spinel magnesium manganite (I41/amd) | r2SCAN+U | mean Bader basin volume (Mg) 5.3 Å³ | mean Bader basin volume (Mn) 8.0 Å³ | mean Bader basin volume (O) 13.8 Å³
TlSmP2Se6 (P21) | r2SCAN+rVV10 | mean Bader basin volume (Tl) 29.6 Å³ | mean Bader basin volume (Sm) 18.7 Å³ | mean Bader basin volume (P) 14.7 Å³ | mean Bader basin volume (Se) 30.8 Å³
C5H6BiCl4N (Cc) | r2SCAN+rVV10 | mean Bader basin volume (N) 13.6 Å³ | mean Bader basin volume (H) 5.4 Å³ | mean Bader basin volume (Bi) 20.9 Å³ | mean Bader basin volume (C) 11.0 Å³ | mean Bader basin volume (Cl) 33.3 Å³
K3As2Br6Cl3 (P-3m1) | r2SCAN+rVV10 | mean Bader basin volume (K) 23.7 Å³ | mean Bader basin volume (As) 15.0 Å³ | mean Bader basin volume (Br) 37.5 Å³ | mean Bader basin volume (Cl) 30.8 Å³
Ni8Zn2As (Immm) | r2SCAN meta-GGA | mean Bader basin volume (Ni) 11.5 Å³ | mean Bader basin volume (Zn) 10.8 Å³ | mean Bader basin volume (As) 13.8 Å³
Fr2TiTe3 (Cmcm) | r2SCAN+rVV10 | mean Bader basin volume (Fr) 46.0 Å³ | mean Bader basin volume (Ti) 12.0 Å³ | mean Bader basin volume (Te) 51.7 Å³
CeRhSi2 (Cmcm) | r2SCAN meta-GGA | mean Bader basin volume (Ce) 20.0 Å³ | mean Bader basin volume (Rh) 20.4 Å³ | mean Bader basin volume (Si) 16.8 Å³
La3GaTe2 (Fddd) | r2SCAN+rVV10 | mean Bader basin volume (La) 25.1 Å³ | mean Bader basin volume (Ga) 38.2 Å³ | mean Bader basin volume (Te) 42.7 Å³
LiBiF6 (lithium hexafluorobismuthate) (R-3) | r2SCAN meta-GGA | mean Bader basin volume (Li) 3.0 Å³ | mean Bader basin volume (Bi) 11.5 Å³ | mean Bader basin volume (F) 15.2 Å³
Ti5TaO12 (C2/m) | r2SCAN+U | mean Bader basin volume (Ti) 7.0 Å³ | mean Bader basin volume (Ta) 8.9 Å³ | mean Bader basin volume (O) 12.4 Å³
ZnGaCrO4 (Imma) | r2SCAN+U | mean Bader basin volume (Zn) 10.7 Å³ | mean Bader basin volume (Ga) 6.9 Å³ | mean Bader basin volume (Cr) 7.6 Å³ | mean Bader basin volume (O) 11.8 Å³
K4ScPu3O12 (I4/m) | r2SCAN+U | mean Bader basin volume (K) 17.5 Å³ | mean Bader basin volume (Sc) 9.0 Å³ | mean Bader basin volume (Pu) 13.8 Å³ | mean Bader basin volume (O) 14.6 Å³